Q: What does GGA-PBE give for the (010) surface of HfTiO4 [P21/m] (7.3 Å film)?
A: The CBM depth below vacuum is 3.93 eV.

Task: estimate the PBE0@PBE result for the (010) surface plane of sinoite (disilicon dinitride oxide) (d$_{slab}$ = 5.5 Å).
Answer: VBM depth below vacuum 7.67 eV

Q: What does GGA-PBEsol give for trigonal Ga$_{2}$InSb$_{3}$ [P3m1, no. 156]?
A: The cell parameter a is 4.419 Å and the c is 10.85 Å.

Task: estimate the optB88-vdW result for trigonal MoS$_{8}$TaW$_{2}$ [P3m1, no. 156].
Answer: D(E) averaged from about 0.4 eV below to about 0.4 eV above E$_{F}$ 0.173 states/eV per atom